First-principles data

With r2SCAN shifted to the HSE06 gap, we obtain for In$_{2}$Ca$_{3}$P$_{4}$ (space group C2/c) a theoretical optical absorption onset relative to E$_{g}$ of 0.32 eV, a direct optical absorption onset E$_{onset}$ at 10 μm⁻¹ of 2.72 eV, an α$_{direct}$ at λ = 589 nm of 0.61 per μm and an ideal solar conversion efficiency of a 0.5 micron thick PV cell without phonon-assisted absorption of 16.4 %.

With r2SCAN+U shifted to the HSE06 gap, we obtain for NiTiTaO6 (space group P42nm) a theoretical optical absorption onset relative to E$_{g}$ of 0.17 eV, a direct optical absorption onset E$_{onset}$ at 10 μm⁻¹ of 2.37 eV, an α$_{direct}$ at λ = 589 nm of 0.00 per μm and an ideal solar conversion efficiency of a 0.5 micron thick PV cell without phonon-assisted absorption of 16.1 %.

Calculations on Sb$_{2}$S$_{3}$ (space group R-3m) with r2SCAN+rVV10 shifted to the HSE06 gap yield a theoretical optical absorption onset relative to E$_{g}$ of 0.38 eV, a direct optical absorption onset E$_{onset}$ at 10 μm⁻¹ of 1.69 eV, an α$_{direct}$ at λ = 589 nm of 31 per μm and an ideal solar conversion efficiency of a 0.5 micron thick PV cell without phonon-assisted absorption of 20.4 %.

With r2SCAN shifted to the HSE06 gap, we obtain for 2H-CuGaO2 (space group P63/mmc) a theoretical optical absorption onset relative to E$_{g}$ of 1.90 eV, a direct optical absorption onset E$_{onset}$ at 10 μm⁻¹ of 4.52 eV, an α$_{direct}$ at λ = 589 nm of 0.00 per μm and an ideal solar conversion efficiency of a 0.5 micron thick PV cell without phonon-assisted absorption of 0.0 %.